Calculated properties

a collision-limit estimate on ωB97M(2)//PBE0-D3(BJ) run on gas-phase reaction AlMe2(iBu) → AlMe2 + iBu (remark: not checked against measurements) finished: log10 of an upper bound on the high-pressure rate constant in s⁻¹ (200 °C) = -17.6, log10 of an upper bound on the high-pressure rate constant in s⁻¹ (300 °C) = -11.2, log10 of an upper bound on the high-pressure rate constant in s⁻¹ (400 °C) = -6.6
a collision-limit estimate on CCSD(T)//PBE0-D3(BJ) run on gas-phase reaction PtBr → Pt + Br (remark: not checked against measurements; spin-orbit coupling is treated only roughly; a ground state's spin is unsure; the program warned about an electronic state) finished: log10 of an upper bound on the high-pressure rate constant in s⁻¹ (200 °C) = -12.5, log10 of an upper bound on the high-pressure rate constant in s⁻¹ (300 °C) = -7.8, log10 of an upper bound on the high-pressure rate constant in s⁻¹ (400 °C) = -4.4
a collision-limit estimate on ωB97M-V//PBE0-D3(BJ) run on the gas-phase reaction CuCl(SMe2) → CuCl + Me2S (remark: not checked against measurements) finished: log10 of an upper bound on the high-pressure rate constant in s⁻¹ (200 °C) = -0.6, log10 of an upper bound on the high-pressure rate constant in s⁻¹ (300 °C) = 2.5, log10 of an upper bound on the high-pressure rate constant in s⁻¹ (400 °C) = 4.7
a collision-limit estimate on ωB97M-V//PBE0-D3(BJ) run on the gas-phase reaction GeCl3(NHMe) → GeCl3 + NHMe (remark: not checked against measurements) finished: log10 of an upper bound on the high-pressure rate constant in s⁻¹ (200 °C) = -16.4, log10 of an upper bound on the high-pressure rate constant in s⁻¹ (300 °C) = -10.2, log10 of an upper bound on the high-pressure rate constant in s⁻¹ (400 °C) = -5.9
a collision-limit estimate on PBE0-D3(BJ) run on the gas-phase reaction MoO2Cl2 → MoO2Cl + Cl (remark: not checked against measurements) finished: log10 of an upper bound on the high-pressure rate constant in s⁻¹ (200 °C) = -27.9, log10 of an upper bound on the high-pressure rate constant in s⁻¹ (300 °C) = -20.0, log10 of an upper bound on the high-pressure rate constant in s⁻¹ (400 °C) = -14.5
a collision-limit estimate on PBE0-D3(BJ) run on the gas-phase reaction AgCl(PMe3) → AgCl + PMe3 (remark: not checked against measurements) finished: log10 of an upper bound on the high-pressure rate constant in s⁻¹ (200 °C) = -2.7, log10 of an upper bound on the high-pressure rate constant in s⁻¹ (300 °C) = 0.8, log10 of an upper bound on the high-pressure rate constant in s⁻¹ (400 °C) = 3.3
a collision-limit estimate on PBE0-D3(BJ) run on the gas-phase reaction InH2(SMe) → InH2 + SMe (remark: not checked against measurements) finished: log10 of an upper bound on the high-pressure rate constant in s⁻¹ (200 °C) = -15.3, log10 of an upper bound on the high-pressure rate constant in s⁻¹ (300 °C) = -9.6, log10 of an upper bound on the high-pressure rate constant in s⁻¹ (400 °C) = -5.6
a collision-limit estimate on CCSD(T)//PBE0-D3(BJ) run on gas-phase reaction Si(vinyl)(NMe2)3 → Si(NMe2)3 + vinyl (remark: not checked against measurements) finished: log10 of an upper bound on the high-pressure rate constant in s⁻¹ (200 °C) = -26.5, log10 of an upper bound on the high-pressure rate constant in s⁻¹ (300 °C) = -18.4, log10 of an upper bound on the high-pressure rate constant in s⁻¹ (400 °C) = -12.8
a collision-limit estimate on ωB97M(2)//PBE0-D3(BJ) run on gas-phase reaction Zr(SiH3)(OMe)3 → Zr(SiH3)(OMe)2 + OMe (remark: not checked against measurements) finished: log10 of an upper bound on the high-pressure rate constant in s⁻¹ (200 °C) = -36.4, log10 of an upper bound on the high-pressure rate constant in s⁻¹ (300 °C) = -26.6, log10 of an upper bound on the high-pressure rate constant in s⁻¹ (400 °C) = -19.8
a collision-limit estimate on ωB97M-V//PBE0-D3(BJ) run on gas-phase reaction ReBr4 → ReBr3 + Br (remark: not checked against measurements; a ground state's spin is unsure) finished: log10 of an upper bound on the high-pressure rate constant in s⁻¹ (200 °C) = -9.2, log10 of an upper bound on the high-pressure rate constant in s⁻¹ (300 °C) = -4.6, log10 of an upper bound on the high-pressure rate constant in s⁻¹ (400 °C) = -1.3
a collision-limit estimate on CCSD(T)//PBE0-D3(BJ) run on the gas-phase reaction Sr(OH)2 → Sr(OH) + OH (remark: not checked against measurements) finished: log10 of an upper bound on the high-pressure rate constant in s⁻¹ (200 °C) = -31.1, log10 of an upper bound on the high-pressure rate constant in s⁻¹ (300 °C) = -22.7, log10 of an upper bound on the high-pressure rate constant in s⁻¹ (400 °C) = -16.8
a collision-limit estimate on ωB97M-V//PBE0-D3(BJ) run on gas-phase reaction AuMe(thf) → AuMe + THF, thf: tetrahydrofuran (remark: not checked against measurements) finished: log10 of an upper bound on the high-pressure rate constant in s⁻¹ (200 °C) = 8.0, log10 of an upper bound on the high-pressure rate constant in s⁻¹ (300 °C) = 9.6, log10 of an upper bound on the high-pressure rate constant in s⁻¹ (400 °C) = 10.8
a collision-limit estimate on r2SCAN-D4//PBE0-D3(BJ) run on gas-phase reaction [GaEtCl2]2 → 2 GaEtCl2 (remark: not checked against measurements) finished: log10 of an upper bound on the high-pressure rate constant in s⁻¹ (200 °C) = 7.9, log10 of an upper bound on the high-pressure rate constant in s⁻¹ (300 °C) = 10.0, log10 of an upper bound on the high-pressure rate constant in s⁻¹ (400 °C) = 11.4
a collision-limit estimate on r2SCAN-D4//PBE0-D3(BJ) run on the gas-phase reaction Al(NMe2)(OH)2 → Al(NMe2)(OH) + OH (remark: not checked against measurements) finished: log10 of an upper bound on the high-pressure rate constant in s⁻¹ (200 °C) = -38.6, log10 of an upper bound on the high-pressure rate constant in s⁻¹ (300 °C) = -28.7, log10 of an upper bound on the high-pressure rate constant in s⁻¹ (400 °C) = -21.8
a collision-limit estimate on ωB97M-V//PBE0-D3(BJ) run on the gas-phase reaction AlEt → Al + Et (remark: not checked against measurements) finished: log10 of an upper bound on the high-pressure rate constant in s⁻¹ (200 °C) = -13.8, log10 of an upper bound on the high-pressure rate constant in s⁻¹ (300 °C) = -8.5, log10 of an upper bound on the high-pressure rate constant in s⁻¹ (400 °C) = -4.7
a collision-limit estimate on r2SCAN-D4//PBE0-D3(BJ) run on gas-phase reaction MnCp(CO)2(N2) → MnCp(CO)(N2) + CO (remark: not checked against measurements) finished: log10 of an upper bound on the high-pressure rate constant in s⁻¹ (200 °C) = -4.3, log10 of an upper bound on the high-pressure rate constant in s⁻¹ (300 °C) = -0.2, log10 of an upper bound on the high-pressure rate constant in s⁻¹ (400 °C) = 2.6
a collision-limit estimate on ωB97M-V//PBE0-D3(BJ) run on gas-phase reaction AuMe(PH3) → AuMe + PH3 (remark: not checked against measurements) finished: log10 of an upper bound on the high-pressure rate constant in s⁻¹ (200 °C) = 1.3, log10 of an upper bound on the high-pressure rate constant in s⁻¹ (300 °C) = 4.0, log10 of an upper bound on the high-pressure rate constant in s⁻¹ (400 °C) = 5.9
a collision-limit estimate on ωB97M(2)//PBE0-D3(BJ) run on gas-phase reaction NbPhF4 → NbF4 + Ph (remark: not checked against measurements) finished: log10 of an upper bound on the high-pressure rate constant in s⁻¹ (200 °C) = -11.5, log10 of an upper bound on the high-pressure rate constant in s⁻¹ (300 °C) = -6.1, log10 of an upper bound on the high-pressure rate constant in s⁻¹ (400 °C) = -2.3
a collision-limit estimate on PBE0-D3(BJ) run on the gas-phase reaction TiCl3(OiPr) → TiCl2(OiPr) + Cl (remark: not checked against measurements) finished: log10 of an upper bound on the high-pressure rate constant in s⁻¹ (200 °C) = -25.2, log10 of an upper bound on the high-pressure rate constant in s⁻¹ (300 °C) = -17.8, log10 of an upper bound on the high-pressure rate constant in s⁻¹ (400 °C) = -12.5
a collision-limit estimate on PBE0-D3(BJ) run on gas-phase reaction Ir(EtCp)(CO)2 → Ir(EtCp)(CO) + CO (remark: not checked against measurements; a ground state's spin is unsure) finished: log10 of an upper bound on the high-pressure rate constant in s⁻¹ (200 °C) = -14.1, log10 of an upper bound on the high-pressure rate constant in s⁻¹ (300 °C) = -8.3, log10 of an upper bound on the high-pressure rate constant in s⁻¹ (400 °C) = -4.3
a collision-limit estimate on ωB97M(2)//PBE0-D3(BJ) run on gas-phase reaction ZnCl(acac) → Zn(acac) + Cl, acac: acetylacetonato (remark: not checked against measurements) finished: log10 of an upper bound on the high-pressure rate constant in s⁻¹ (200 °C) = -32.1, log10 of an upper bound on the high-pressure rate constant in s⁻¹ (300 °C) = -23.5, log10 of an upper bound on the high-pressure rate constant in s⁻¹ (400 °C) = -17.5
a collision-limit estimate on ωB97M-V//PBE0-D3(BJ) run on the gas-phase reaction TaF4(NH2) → TaF4 + NH2 (remark: not checked against measurements) finished: log10 of an upper bound on the high-pressure rate constant in s⁻¹ (200 °C) = -26.2, log10 of an upper bound on the high-pressure rate constant in s⁻¹ (300 °C) = -18.4, log10 of an upper bound on the high-pressure rate constant in s⁻¹ (400 °C) = -12.9
a collision-limit estimate on r2SCAN-D4//PBE0-D3(BJ) run on gas-phase reaction B(SiCl3)Cl2 → BCl2 + SiCl3 (remark: not checked against measurements) finished: log10 of an upper bound on the high-pressure rate constant in s⁻¹ (200 °C) = -17.9, log10 of an upper bound on the high-pressure rate constant in s⁻¹ (300 °C) = -11.5, log10 of an upper bound on the high-pressure rate constant in s⁻¹ (400 °C) = -7.0
a collision-limit estimate on ωB97M-V//PBE0-D3(BJ) run on gas-phase reaction SiCl(NMe2)3 → Si(NMe2)3 + Cl (remark: not checked against measurements) finished: log10 of an upper bound on the high-pressure rate constant in s⁻¹ (200 °C) = -38.8, log10 of an upper bound on the high-pressure rate constant in s⁻¹ (300 °C) = -29.0, log10 of an upper bound on the high-pressure rate constant in s⁻¹ (400 °C) = -22.2
a collision-limit estimate on ωB97M(2)//PBE0-D3(BJ) run on gas-phase reaction GeH → Ge + H (remark: not checked against measurements) finished: log10 of an upper bound on the high-pressure rate constant in s⁻¹ (200 °C) = -15.0, log10 of an upper bound on the high-pressure rate constant in s⁻¹ (300 °C) = -9.8, log10 of an upper bound on the high-pressure rate constant in s⁻¹ (400 °C) = -6.1
a collision-limit estimate on CCSD(T)//PBE0-D3(BJ) run on gas-phase reaction Zn(iPr)2 → Zn(iPr) + iPr (remark: not checked against measurements) finished: log10 of an upper bound on the high-pressure rate constant in s⁻¹ (200 °C) = -9.7, log10 of an upper bound on the high-pressure rate constant in s⁻¹ (300 °C) = -4.6, log10 of an upper bound on the high-pressure rate constant in s⁻¹ (400 °C) = -0.9
a collision-limit estimate on ωB97M-V//PBE0-D3(BJ) run on gas-phase reaction AlF3(NCMe) → AlF3 + MeCN, NCMe: acetonitrile (remark: not checked against measurements) finished: log10 of an upper bound on the high-pressure rate constant in s⁻¹ (200 °C) = 2.9, log10 of an upper bound on the high-pressure rate constant in s⁻¹ (300 °C) = 5.4, log10 of an upper bound on the high-pressure rate constant in s⁻¹ (400 °C) = 7.2
a collision-limit estimate on PBE0-D3(BJ) run on the gas-phase reaction Sr(OAc)2 → Sr(OAc) + OAc (remark: not checked against measurements) finished: log10 of an upper bound on the high-pressure rate constant in s⁻¹ (200 °C) = -36.8, log10 of an upper bound on the high-pressure rate constant in s⁻¹ (300 °C) = -27.0, log10 of an upper bound on the high-pressure rate constant in s⁻¹ (400 °C) = -20.1
a collision-limit estimate on ωB97M(2)//PBE0-D3(BJ) run on gas-phase reaction [La(NHMe)3]2 → 2 La(NHMe)3 (remark: not checked against measurements) finished: log10 of an upper bound on the high-pressure rate constant in s⁻¹ (200 °C) = -4.7, log10 of an upper bound on the high-pressure rate constant in s⁻¹ (300 °C) = -0.7, log10 of an upper bound on the high-pressure rate constant in s⁻¹ (400 °C) = 2.1
a collision-limit estimate on PBE0-D3(BJ) run on the gas-phase reaction ScCl3(OH2) → ScCl3 + H2O (remark: not checked against measurements) finished: log10 of an upper bound on the high-pressure rate constant in s⁻¹ (200 °C) = 3.5, log10 of an upper bound on the high-pressure rate constant in s⁻¹ (300 °C) = 5.7, log10 of an upper bound on the high-pressure rate constant in s⁻¹ (400 °C) = 7.2
a collision-limit estimate on ωB97M(2)//PBE0-D3(BJ) run on gas-phase reaction BiMe2(OEt) → BiMe2 + OEt (remark: not checked against measurements) finished: log10 of an upper bound on the high-pressure rate constant in s⁻¹ (200 °C) = -9.0, log10 of an upper bound on the high-pressure rate constant in s⁻¹ (300 °C) = -4.0, log10 of an upper bound on the high-pressure rate constant in s⁻¹ (400 °C) = -0.6
a collision-limit estimate on CCSD(T)//PBE0-D3(BJ) run on gas-phase reaction Ge(NMe2)2(OiPr)2 → Ge(NMe2)(OiPr)2 + NMe2 (remark: not checked against measurements) finished: log10 of an upper bound on the high-pressure rate constant in s⁻¹ (200 °C) = -15.3, log10 of an upper bound on the high-pressure rate constant in s⁻¹ (300 °C) = -9.0, log10 of an upper bound on the high-pressure rate constant in s⁻¹ (400 °C) = -4.6